Calculated properties

Calculations on pyridine/Pd(111), clean surface (non-dissociative adsorption, θ = 0.95 nm⁻²) with vdW-DF2 yield a shortest bond from adsorbate N to surface Pd of 2.21 Å.